Computed values

gaseous GeFCl3, name: trichlorofluorogermane by binary-encounter-Bethe (BEB) theory on G0W0 levels//ωB97X-D3(BJ) (remark: not checked against measurements) → E(σ_max) for electron-impact ionization 76 eV